Computed values

Q: What does r2SCAN+rVV10 give for the band of the bend of CH bonded to two C and Hf (mixed with the C-C stretch of CH bonded to two C and Hf; the 3rd highest in wavenumber of 6 such; 2 modes per cell) at the reacting site after the step O-H* + (O)2Hf(C5H5)(NMe2)* → (O)3Hf(C5H5)* + HNMe2 (earlier: HfCp(NMe2)3 binds at O-H and loses NMe2 as HNMe2, then the grafted group loses NMe2 as HNMe2 to another O-H) on amorphous SiO2 with 4.1 OH per nm² (1.5 nm² cell) (remark: such values missed their lab check in r2SCAN+rVV10; one small patch, and a learned potential made the glass; the product may have lower forms)?
A: The harmonic wavenumber (intensity-weighted mean) is 1082 cm-1.

Q: What does DFT (PBEsol) give for the band of the bend of OH bonded to three Mo (the higher in wavenumber of 2 such; one mode per cell) at the reacting site before the step OH* → O* + H* (earlier: OH is adsorbed alone) on bare Mo(110) (1.1 nm² cell) (remark: such values missed their lab check in r2SCAN+rVV10)?
A: The harmonic wavenumber is 588 cm-1.

Q: What does PBEsol at r2SCAN's lattice give for the phosphorus-beryllium pair (P_In–Be_In) in zinc blende InP [#216] (charge +1, Cs symmetry, local vibrational mode: the 3rd highest of 14 found about its light atoms) (remark: further local modes may be missing; the cell may be too small)?
A: The harmonic wavenumber (64-site cell, one k-point) is 375 cm-1.

Q: What does r2SCAN+rVV10 give for the band of the bend of OH bonded to two Zn (the lower in wavenumber of 2 such; one mode per cell) at the reacting site after the step O-HfCl3* + H2O → O-HfCl2(OH)* + HCl (earlier: HfCl4 binds at O-H and loses Cl as HCl) on a-InGaZnO4 terminated by OH at an areal density of 6.9 nm⁻² (supercell cross-section 1.2 nm²) (remark: such values missed their lab check in r2SCAN+rVV10; one small patch, and a learned potential made the glass; other bonds also changed, which the equation doesn't show; the product may have lower forms; less sure, as it couples to atoms that were held)?
A: The harmonic wavenumber is 757 cm-1 and the harmonic wavenumber with D in place of H is 557 cm-1.

Task: estimate the rev-vdW-DF2 result for the band of the O-H stretch of hydrogen-bonded OH bonded to three Hf (one mode per cell) at the reacting site after the step N-H* + HfCl4 → N-HfCl3* + HCl on aminated monoclinic-phase HfO2(001) surface with 3.8 nm⁻² bridging NH2 plus 3.8 nm⁻² bridging OH (supercell cross-section 1.1 nm²) (remark: such values missed their lab check in r2SCAN+rVV10; the product may have lower forms).
Answer: harmonic wavenumber 3370 cm-1

Q: What does PBEsol at r2SCAN's lattice give for C on Si's site next to O on C's site in 4H-SiC [P63mc] (4H polytype, charge +1, Cs symmetry, local vibrational mode: the highest of 3, mostly of atoms other than the defect's C and O, in a phonon gap) (remark: its lab check passed, but had no case like this)?
A: The harmonic wavenumber is 707 cm-1.

Q: What does r2SCAN+rVV10 give for the band of the C-C stretch of CH bonded to two C (mixed with the bend of CH bonded to two C; 2 modes per cell) at the reacting site after the step Si-H* + Ir(acac)3 → Si-Ir(acac)2* + Hacac on (2×1)-reconstructed Si(100) surface with each dimer atom capped by a single H (supercell cross-section 1.2 nm²) (remark: the product may have lower forms)?
A: The harmonic wavenumber (intensity-weighted mean) is 1543 cm-1 and the harmonic wavenumber with D in place of H is 1504 cm-1.

Task: estimate the RPBE at r2SCAN's lattice result for the vacancy-sulfur pair (Va_N–S_N) in wurtzite GaN (charge +1, C1 symmetry, local vibrational mode: the 3rd highest of 3, in a phonon gap) (remark: its lab check passed, but had no case like this).
Answer: harmonic wavenumber 364 cm-1

Task: estimate the DFT (PBEsol) result for the band of the rock of CH3 bonded to C (mixed with the C-C stretch of CH3 bonded to C; the 3rd highest in wavenumber of 4 such; 4 modes per cell) at the reacting site after the step N-H* + Mo(NtBu)2(NMe2)2 → N-Mo(NtBu)2(NMe2)* + HNMe2 on β-Si3N4(0001) with 6.0 NH2 and 6.0 NH per nm² (1.5 nm² cell) (remark: such values missed their lab check in r2SCAN+rVV10; the product may have lower forms).
Answer: harmonic wavenumber (intensity-weighted mean) 895 cm-1

Q: What does RPBE at r2SCAN's lattice give for the oxygen-germanium pair (O_i–Ge_Zr) in monoclinic ZrO2 (charge 0, at a 4-fold site of O, C1 symmetry, local vibrational mode: the only one, mainly a stretch of O-O) (remark: its lab check passed, but had no case like this; the structure may be metastable in r2SCAN)?
A: The harmonic wavenumber is 915 cm-1.

Q: What does RPBE at r2SCAN's lattice give for the zinc-nitrogen pair (Zn_Sn–N_O) in rutile SnO2 (charge +3, C1 symmetry, local vibrational mode: the 3rd highest of 3) (remark: its lab check passed, but had no case like this; may lie within the host's longitudinal optical band)?
A: The harmonic wavenumber is 797 cm-1.

Task: estimate the PBEsol at r2SCAN's lattice result for Mg on Ga's site next to O on P's site in zinc-blende GaP [F-43m] (charge 0, C3v symmetry, local vibrational mode: the highest of 2, shared by the defect's Mg and O) (remark: the cell may be too small; may lie within the host's longitudinal optical band).
Answer: harmonic wavenumber (64-site cell, one k-point) 406 cm-1

Task: estimate the HSE06 at r2SCAN's lattice result for P on Te's site next to interstitial H in ZnTe [F-43m] (charge 0, C3v symmetry, local vibrational mode: the highest of 7 found about its light atoms, mainly a stretch of P-H) (remark: the defect has a further local mode, which wasn't calculated).
Answer: harmonic wavenumber (64-site cell, one k-point) 2318 cm-1

Q: What does RPBE give for the fluorine-silicon pair (F_i–Si_Ge) in diamond-cubic Ge [#227] (at the measured lattice, charge +1, C1 symmetry, local vibrational mode: the 2nd highest of 4, an asymmetric Ge-Si-Ge stretch)?
A: The harmonic wavenumber (64-site cell, one k-point) is 415 cm-1.

Q: What does PBEsol at r2SCAN's lattice give for Al on Y's site next to Ge on Y's site in cubic Y2O3 [Ia-3] (charge -1, C1 symmetry, local vibrational mode: the 3rd highest of 3 found about its light atoms, mostly of atoms other than the defect's Al) (remark: its lab check passed, but had no case like this; may lie within the host's longitudinal optical band)?
A: The harmonic wavenumber is 601 cm-1.

Q: What does DFT (PBEsol) give for the band of the rock of CH2 bonded to two C (the lower in wavenumber of 2 such; one mode per cell) at the reacting site after the step Ru(chd)(CO)3 → Ru(chd)(CO)2* + CO (chd = 1,3-cyclohexadiene) on hydroxylated α-Al2O3(0001) with a bridging OH density of 15.3 nm⁻² (supercell cross-section 1.4 nm²) (remark: such values missed their lab check in r2SCAN+rVV10; the product may have lower forms)?
A: The harmonic wavenumber is 781 cm-1.